Computed values

Formula & Space group & Case & Theory & Remark & Result \\
\hline
hexagonal titanium & P6$_3$/mmc & Ca substituting for Ti at the I2 intrinsic stacking fault on (0001) & DFT (r2SCAN) & not checked against measurements; this method probably overstates the magnetism & E$_{seg}$ at the site nearest the fault plane, negative for binding -0.194 eV \\
hexagonal cadmium selenide & P6$_3$mc & helium interstitial at the I$_2$ intrinsic stacking fault on the (0001) plane, charge 0 & PBEsol on rescaled r2SCAN geometries (VASP) & not checked against measurements & minimum segregation energy over the fault sites (E$_{seg}$ < 0 when bound) 0.115 eV \\
substitutional Rh at the Si site 3.0 Å below the Co/Si-terminated CoSi(100) surface & - & - & BEEF-vdW on rescaled rev-vdW-DF2 geometries & the same calculation in rev-vdW-DF2 missed its lab check on pure metals & solute segregation energy (zero at the corresponding site 4.4 Å deep, negative where this site is more stable) -0.08 eV \\
hexagonal silicon carbide & P6$_3$mc & one O atom replacing Si at a (6,2) stacking fault (double Shockley type) on the (0001) plane, 4H polytype, Zhdanov numbers counted towards the Si face, charge 0 & PBEsol on rescaled r2SCAN geometries (VASP) & not checked against measurements & E$_{seg}$ (site nearest the SF plane vs. bulk h site, negative = bound) -0.001 eV; minimum segregation energy near the stacking fault (bulk h-site reference, negative for binding) -0.002 eV \\
Rh in place of one Ni atom in the top plane of the Ni-terminated δ-Ni2Si(100) surface & - & axes b < a < c & BEEF-vdW on rescaled rev-vdW-DF2 geometries & the same calculation in rev-vdW-DF2 missed its lab check on pure metals; run without spin, though it may be magnetic & solute segregation energy (zero at the corresponding site 4.4 Å deep, negative where this site is more stable) 0.08 eV \\
Br-substituted C54-TiSi$_2$(131) (one Ti site, 2.8 Å below the Si/Ti-terminated surface) & - & axes a < b < c, Br relaxes off the site & BEEF-vdW on rescaled rev-vdW-DF2 geometries & the same calculation in rev-vdW-DF2 missed its lab check on pure metals; a host atom moved far off its site; metastable, as a structure with a displaced host atom lies over 1 eV lower; reference state: a host atom moved far off its site; reference state: metastable, as a structure with a displaced host atom lies lower & solute segregation energy (zero at the corresponding site 4.6 Å deep, negative where this site is more stable) -0.19 eV \\
hexagonal osmium & P6$_3$/mmc & Sb substituting for Os at the I2 intrinsic stacking fault on (0001) & DFT (r2SCAN) & not checked against measurements; the reference site may not be converged & E$_{seg}$ at the site nearest the fault plane, negative for binding -1.024 eV \\
ZnS & F-43m & interstitial Cu at the intrinsic stacking fault on (111), charge +1 & PBEsol on r2SCAN geometries & not checked against measurements & minimum segregation energy over sites in the planar fault, for the side of the polar fault on which the defect has the lower energy, negative if bound to the fault 0.123 eV; dopant segregation energy at the most favorable site near the fault, taken from the side of the polar fault with the lower dopant energy, negative values meaning segregation is favored -0.002 eV \\
cubic hafnium mononitride & Fm$\bar{3}$m & Ga substituting for Hf at the cation-centred (111) coherent twin boundary & PBEsol on r2SCAN geometries & not checked against measurements & E$_{seg}$ at the site nearest the fault plane, negative for binding 0.807 eV; minimum segregation energy among sites near the fault, negative if attractive -0.063 eV \\
Ru in place of one Si atom 2.1 Å below the Sc-terminated ScSi(010) surface & - & axes c < a < b & r2SCAN+rVV10 on rescaled rev-vdW-DF2 geometries & the same calculation in rev-vdW-DF2 missed its lab check on pure metals; run without spin, though it may be magnetic; reference state: run without spin, though it may be magnetic & solute segregation energy (zero at the corresponding site 5.4 Å deep, negative where this site is more stable) -0.20 eV \\